First-principles data

According to r2SCAN+rVV10, the band of the twist of NH2 bonded to two Hf (mixed with the wag of NH2 bonded to two Hf; 3 modes per cell) at the reacting site before the step N-H* + HfCl4 → N-HfCl3* + HCl on aminated monoclinic HfO2(001) covered with bridging NH2 (3.8 per nm²) and bridging OH (3.8 per nm²) (computational cell 1.1 nm² in area) has an assigned motion's contribution to the vibrational band of 61 %.
At the r2SCAN+rVV10 level, the band of the rock of SiH3 bonded to Si (2 modes per cell) at the reacting site after the step Si2H6(g) → Si2H5* + H* (at the two atoms of one dimer (bare Si and bare Si)) on clean Si0.5Ge0.5(001)-2×1 (2.5 nm² cell) (remark: the product may have lower forms) shows an assigned motion's contribution to the vibrational band of 53 %.
According to r2SCAN+rVV10, the band of the rock of CH3 bonded to Si (mixed with the antisymmetric Si-C stretch of CH3 bonded to Si; the lower in wavenumber of 2 such; 2 modes per cell) at the reacting site after the step SiMe3(NMe2) → SiMe3* + NMe2* on clean hexagonal La2O3(0001) (computational cell 1.2 nm² in area) (remark: the product may have lower forms) has an assigned motion's contribution to the vibrational band of 56 %.
According to r2SCAN+rVV10, the band of the rock of CH3 bonded to O (mixed with the O-C stretch of CH3 bonded to O; 7 modes per cell) at the reacting site after the step Si-H* + Hf(OMe)4 → Si-Hf(OMe)3* + MeOH on H-saturated Si(100)-2×1 (two H per dimer, one on each Si) (computational cell 1.2 nm² in area) (remark: the product may have lower forms) has an assigned motion's contribution to the vibrational band of 76 %.
According to r2SCAN+rVV10, the band of the antisymmetric deformation of CH3 bonded to Si (mixed with the antisymmetric deformation of CH3 bonded to N; 7 modes per cell) at the reacting site after the step SiMe3(NMe2) → SiMe3* + NMe2* on adsorbate-free InAs(110) (computational cell 1.6 nm² in area) (remark: the product may have lower forms) has an assigned motion's contribution to the vibrational band of 79 %.
According to r2SCAN+rVV10, the band of the twist of CH2 bonded to two C (mixed with the wag of CH2 bonded to two C; C-C stretch of CH2 bonded to two C; the higher in wavenumber of 2 such; 2 modes per cell) at the reacting site after the step Ru(chd)(CO)3 → Ru(chd)(CO)2* + CO (chd = 1,3-cyclohexadiene) on (0001)-oriented α-Al2O3 with a hydroxylated surface (15.3 bridging OH sites/nm²) (computational cell 1.4 nm² in area) (remark: the product may have lower forms) has an assigned motion's contribution to the vibrational band of 35 %.
According to r2SCAN+rVV10, the band of the bend of OH bonded to Ru and Si (one mode per cell) at the reacting site before the step O-Ru(C5H5)* + H2O → O-Ru(OH)* + CpH (earlier: RuCp2 binds at O-H and loses Cp as CpH) on SiO2(101) (α-cristobalite, 4.9 single silanols/nm²) (computational cell 1.6 nm² in area) has an assigned motion's contribution to the vibrational band of 71 %.
At the r2SCAN+rVV10 level, the band of the skeletal bend at CH bonded to two C and three Mo (the 2nd highest in wavenumber of 5 such; 2 modes per cell) at the reacting site after the step Pt(MeCp)Me3 → Pt(MeCp)Me2* + Me* on bare Mo(110) surface (computational cell 1.1 nm² in area) (remark: other bonds also changed, which the equation doesn't show; the product may have lower forms) shows an assigned motion's contribution to the vibrational band of 28 %.
According to r2SCAN+rVV10, the band of the bend of CH bonded to two C and Co (the 3rd highest in wavenumber of 3 such; 2 modes per cell) at the reacting site after the step aniline → NHPh* + H* (aniline dissociates at a bond to H) on bare Co(0001) surface (computational cell 0.8 nm² in area) (remark: the product may have lower forms) has an assigned motion's contribution to the vibrational band of 75 %.
At the r2SCAN+rVV10 level, the band of the bend of CH bonded to two C and Ru (mixed with the C-C stretch of CH bonded to two C and Ru; the highest in wavenumber of 6 such; 2 modes per cell) at the reacting site after the step RuCp2 → Ru(C5H5)* + C5H5* on bare Rh(111) surface (computational cell 1.0 nm² in area) (remark: the product may have lower forms) shows an assigned motion's contribution to the vibrational band of 60 %.